With r2SCAN+rVV10, we obtain for Nb(AsF6)F4 (space group P-1) an E_above_hull of 0.0 meV/atom, a cohesive energy of 4.37 eV atom⁻¹ and a volumetric mass density of 3.59 g/cm3.